First-principles data

With DFT (LDA), we obtain for orthorhombic Ru2RhAl3 [Pmmm] (remark: doubtful) a density of states N(E) averaged over approximately E_F ± 0.4 eV of 0.520 states/eV per atom. With DFT (LDA), we obtain for monoclinic Ta3WSi2 [C2] a density of states N(E) averaged over approximately E_F ± 0.4 eV of 0.650 states/eV per atom.